At the DFT-r2SCAN level, substitutional Se on the As site at the As core of a Lomer dislocation in cubic gallium arsenide (GaAs) in F-43m (Burgers vector 1/2⟨110⟩, line along ⟨110⟩, glide plane (001), core structure: 5/7 ring, one defect per 16.0 Å of line) (remark: this method missed its lab check in Si; may be much too strong, as the cell's other dislocations add to the shear; the clean dislocation would itself be charged; includes the potential of a charged line, which depends on the cell; the crystal between the cell's cores is strongly sheared) shows a binding energy to the dislocation (positive if they attract, charge +1) of 0.04 eV.